1. ordered Ga₀.₅Al₀.₅N (space group P3m1), neutral Ga vacancy (VGa) (site 1 of 2), 32-atom cell, chemical potentials of the pure elements: DFT (PBE) (remark: doubtful: it includes the strain energy of another functional's geometry) defect formation enthalpy ΔHf 7.24 eV